DFT results

the gas-phase dissociative ionization e⁻ + IrF2Cl → IrFCl⁺ + F + 2 e⁻
functional: ωB97M-V//ωB97X-D3(BJ)
remark: not checked against measurements
0 K thermochemical threshold energy: 13.54 eV

electron-induced dipolar dissociation of gaseous SnHF2 into H⁻ and SnF2⁺
functional: ωB97M-V//ωB97X-D3(BJ)
remark: not checked against measurements
0 K thermochemical threshold energy: 11.10 eV

process e⁻ + Fe(NO)2 → Fe(NO)⁻ + NO (DEA, gas phase)
functional: PBE0-D3(BJ)//ωB97X-D3(BJ)
remark: not checked against measurements
0 K thermochemical threshold energy: 1.22 eV

the gas-phase dissociative electron attachment e⁻ + HfF2(OH) → HfF2⁻ + OH
functional: CCSD(T)//ωB97X-D3(BJ)
remark: not checked against measurements
0 K thermochemical threshold energy: 4.64 eV

gas-phase ion-pair formation e⁻ + TaEtCl2 → TaCl2⁻ + C2H5⁺ + e⁻
functional: ωB97M-V//ωB97X-D3(BJ)
remark: not checked against measurements; a ground state's spin is unsure
0 K thermochemical threshold energy: 9.21 eV

dissociative electron ionisation of isolated SbCl3(NH3) (products: SbCl3, NH3⁺, 2 e⁻)
functional: ωB97M-V//ωB97X-D3(BJ)
remark: not checked against measurements
0 K thermochemical threshold energy: 10.53 eV

gas-phase electron-impact dissociative ionization e + SiHCl2I → SiHClI⁺ + Cl + 2e
functional: r2SCAN-D4//ωB97X-D3(BJ)
remark: not checked against measurements
0 K thermochemical threshold energy: 12.15 eV

the gas-phase dissociative ionization e⁻ + HfCl2(NEt2) → HfCl(NEt2)⁺ (rearranged) + Cl + 2 e⁻
functional: ωB97M-V//ωB97X-D3(BJ)
remark: not checked against measurements
0 K thermochemical threshold energy: 11.30 eV

gas-phase electron-impact dissociative ionization e + SiOFBr → SiOBr⁺ + F + 2e
functional: CCSD(T)//ωB97X-D3(BJ)
remark: not checked against measurements
0 K thermochemical threshold energy: 15.10 eV

gas-phase dissociative ionization e⁻ + BBr3(PMe3) → BBr2(PMe3) + Br⁺ + 2 e⁻
functional: r2SCAN-D4//ωB97X-D3(BJ)
remark: not checked against measurements
0 K thermochemical threshold energy: 15.57 eV

dissociative electron attachment to gas-phase HfCl4(NH3) yielding Cl⁻ and HfCl3(NH3)
functional: PBE0-D3(BJ)//ωB97X-D3(BJ)
remark: not checked against measurements
0 K thermochemical threshold energy: 1.60 eV

gas-phase dissociative ionization e⁻ + ZrEtCl3 → ZrCl3⁺ + C2H5 + 2 e⁻
functional: PBE0-D3(BJ)//ωB97X-D3(BJ)
remark: not checked against measurements
0 K thermochemical threshold energy: 10.56 eV

the gas-phase ion-pair formation e⁻ + WFCl2 → WFCl⁺ + Cl⁻ + e⁻
functional: r2SCAN-D4//ωB97X-D3(BJ)
remark: not checked against measurements
0 K thermochemical threshold energy: 8.95 eV

electron-induced dipolar dissociation of gaseous AuCl(C2H4) into Cl⁻ and Au(C2H4)⁺
functional: r2SCAN-D4//ωB97X-D3(BJ)
remark: not checked against measurements
0 K thermochemical threshold energy: 7.94 eV

the gas-phase dissociative ionization e⁻ + AlMe2(hfac) → AlMe2 + hfac⁺ (rearranged) + 2 e⁻, hfac: hexafluoroacetylacetonato
functional: PBE0-D3(BJ)//ωB97X-D3(BJ)
remark: not checked against measurements
0 K thermochemical threshold energy: 15.88 eV

gas-phase electron-impact dissociative ionization e + BFCl → BF⁺ + Cl + 2e
functional: ωB97M-V//ωB97X-D3(BJ)
remark: not checked against measurements
0 K thermochemical threshold energy: 13.84 eV